DFT results

Formula & Symmetry & System & Method & Result & experiment \\
\hline
CoScTe & F-43m & - & r2SCAN+rVV10 & ρ_calc 7.13 g cm⁻³; formation energy ΔE_cp relative to the most competing phases 134 meV per atom; cohesive energy 4.70 eV atom⁻¹ & - \\
CdSnTeO₆ & No. 149 & - & hybrid DFT (HSE06) & magnetic moment per atom 0.00 μ_B/atom & - \\
LiHf₃N₄ & No. 139 & - & DFT (r2SCAN) & incompressibility 243 GPa & - \\
SrLa2O4 & Fd-3m & - & hybrid DFT (HSE06) & cell volume per atom 19.5 Å3/atom & - \\
InSI & P21/c & - & hybrid DFT (HSE06) & calculated smallest direct gap 2.94 eV; calculated band gap with SOC 2.72 eV; ρ_calc 3.94 g cm⁻³; formation energy ΔE_cp relative to the most competing phases -4 meV per atom & InSI (tetragonal): density = 4.11 g/cm³ (experimental density, not X-ray) \\
Ba₃Sb₂P & No. 189 & - & perturbation theory (r2SCAN) & electronic relative permittivity ε_el provided to AMSET 8.2 & - \\
Hf2NbIn & P4/mmm & - & r2SCAN+rVV10 & CIELAB a* − b* 8.4 & - \\
La₃HgO₂ (100) & No. 12 & - & DFT (r2SCAN) & γ_surf 0.59 J/m² & - \\
bornhardtite (Co₃Se₄) & - & gap: own, wavelength: 365, period: 100, width: 30, height: 150 & Meep, on r2SCAN+rVV10 & extinction ratio of the wire grid at 365 nm 26.0 dB; pass-axis transmittance of the wire grid at 365 nm 66 % & - \\
HfGe & Pnma & - & DFT (r2SCAN) & ρ_calc 11.46 g cm⁻³; formation energy ΔE_cp relative to the most competing phases 4 meV per atom; DOS at the Fermi level 0.173 per eV per atom & - \\
ZnMnSi₂O₆ & No. 15 & - & HSE06, on the structure from r2SCAN, of the electrons alone, at long wavelengths & optical birefringence 0.030; optical index n 1.742 & - \\
K2NiF4-type Ba2RuO4 & I4/mmm & - & DFT (r2SCAN) & cell volume per atom 15.3 Å3/atom & - \\